DFT results

BiCuI4 in P4122 | r2SCAN+rVV10 | volume 37.1 Å³/atom
Co₈Mn₇CrS₁₆ in P2, neutral S-site vacancy, under sulfur-rich conditions | DFT (r2SCAN) | formation energy 3.97 eV
Th₇Ge₂Si₁₁ in Pm | DFT (r2SCAN) | net magnetic moment 0.00 μB/atom
Cs12Ag5BiCuV5Te24 in P1 | r2SCAN+rVV10 | volume 39.0 Å³/atom
Ag₇Al₂ in P3̄m1 | DFT (r2SCAN) | net magnetic moment 0.00 μB/atom
BiSe₂ in C2/m, neutral Bi-site vacancy, under bismuth-rich conditions | r2SCAN+rVV10 | formation energy 2.36 eV
CrNb₄V₂SiO₂₀ in P2, (010) face | band alignment in G0W0 (on r2SCAN's bands) | ionisation energy by G0W0 9.80 eV | electron affinity by G0W0 6.62 eV
Sc12Co2OsSnSi2 in Immm | DFT (r2SCAN) (remark: the magnetic order is undecided) | net magnetic moment 0.00 μB/atom
La₂Ni₂S in R3̄m, (101̄7) face | DFT (r2SCAN) | surface energy 1.04 J/m2
Cr₅Se₈ in C2/m | DFT (r2SCAN) | net magnetic moment 1.08 μB/atom
Ba₂Sb₂O₇ in Imma, (121) face | DFT (r2SCAN) (remark: may be polar) | surface energy 1.23 J/m2
Ba₄CuScHf₂O₉Se in P4/nmm | DFT (r2SCAN) | density 7.10 g/cm³ | energy above competing phases 1 meV/atom | cohesive energy 6.37 eV/atom
TaReO₆ in Pc | hybrid DFT (HSE06) | calculated band gap 1.45 eV
MnCoSn in P4/nmm | DFT (r2SCAN) | density 7.78 g/cm³ | cohesive energy 3.79 eV/atom | states at Fermi level 0.511 per eV per atom; vs experimental value: MnCoSn (Ni2In type, P63/mmc): density = 9.17 g/cm³ (295 K, X-ray density, X-ray powder diffraction)
NiRu₇B₁₆ in Imm2 | DFT (r2SCAN) | calculated band gap 0.00 eV
CdSn2O5 in Cmcm, (001) surface | DFT (r2SCAN) | surface energy 1.02 J/m2